Calculations on Ba₂In (space group I4/mcm, #140) with PET-MAD-S 1.6 (machine-learned potential) yield a compression modulus of 15 GPa.
With r2SCAN meta-GGA, we obtain for CdHgZn₂Te₄ (space group P3m1, #156) a minimum optical phonon frequency ω_min at the Γ point (imaginary modes negative) of 19.93 cm⁻¹.